## ordered In0.25Ga0.25Al0.5N (P3m1), oxygen substituting for nitrogen (O_N) (site 7 of 8), 1 in 24
r2SCAN results
lattice constant a: 3.216 Å
lattice constant c: 21.24 Å
mean distance from the doped site to its 4 nearest neighbours: 2.077 Å
change in volume per atom: 0.093 %

## Mg$_{2}$In$_{4}$Ga (P1, No. 1), Zn substituting for In (site 8 of 8), 1/16 substitution
r2SCAN results
lattice constant a: 6.420 Å
lattice constant b: 6.998 Å
lattice constant c: 7.827 Å
mean distance from the doped site to its 12 nearest neighbours: 3.102 Å
change in volume per atom: -1.720 %

## hexagonal germanium selenide, Au substituting for Ge (site 1 of 2), 1/16 substitution
r2SCAN+rVV10 results
lattice constant a: 3.720 Å
lattice constant c: 15.58 Å
mean distance from the doped site to its 3 nearest neighbours: 2.664 Å
change in volume per atom: -1.665 %

## Ti2SiMoC4 (P3m1)
r2SCAN results
lattice constant a: 3.230 Å
lattice constant c: 21.82 Å

## CdSn$_{2}$Se$_{2}$S (I4/mmm, No. 139)
r2SCAN+rVV10 results
lattice constant a: 4.179 Å
lattice constant c: 17.23 Å
density: 5.958 g/cm³
mean distance to the nearest neighbour: 2.698 Å
mean distance from S to its 6 nearest neighbours: 2.868 Å
mean distance from Se to its 6 nearest neighbours: 2.957 Å

## In4Ga3As6Sb (Cm), Se substituting for As (site 2 of 6), 1 in 18
r2SCAN results
lattice constant a: 7.367 Å
lattice constant b: 4.252 Å
lattice constant c: 24.42 Å
mean distance from the doped site to its 4 nearest neighbours: 2.736 Å
change in volume per atom: 0.880 %

## W3Ga (Pm-3n), Zn substituting for Ga, 1 in 8
r2SCAN results
lattice constant a: 4.971 Å
mean distance from the doped site to its 12 nearest neighbours: 2.772 Å
change in volume per atom: -0.098 %

## Pt$_{3}$Ag (I4/mmm, No. 139), Mg substituting for Ag, 1/8 substitution
r2SCAN results
lattice constant a: 3.959 Å
lattice constant c: 7.960 Å
mean distance from the doped site to its 12 nearest neighbours: 2.771 Å
change in volume per atom: -0.303 %

## Sc$_{2}$InGa$_{2}$N$_{5}$ (C2/m, No. 12)
r2SCAN results
lattice constant a: 9.784 Å
lattice constant b: 4.508 Å
lattice constant c: 6.960 Å
density: 6.263 g/cm³
mean distance to the nearest neighbour: 2.125 Å
β of the conventional cell: 134.3 °

## Y4P3Se (I4/mmm), Hf substituting for Y (next to 5 P and 1 Se), 1 in 16
r2SCAN results
lattice constant a: 5.661 Å
lattice constant c: 11.35 Å
mean distance from the doped site to its 6 nearest neighbours: 2.744 Å
change in volume per atom: -1.541 %

## magnesium aluminate (Cmcm, No. 63), Zr substituting for Mg, 1/6 substitution
r2SCAN results
lattice constant a: 2.803 Å
lattice constant b: 9.274 Å
lattice constant c: 9.407 Å
mean distance from the doped site to its 6 nearest neighbours: 2.260 Å
change in volume per atom: 2.503 %

## AgIn$_{8}$ (I4/mmm, No. 139)
r2SCAN results
lattice constant a: 9.919 Å
lattice constant c: 4.556 Å
density: 7.606 g/cm³
mean distance to the nearest neighbour: 3.200 Å
shortest distance between two atoms: 3.169 Å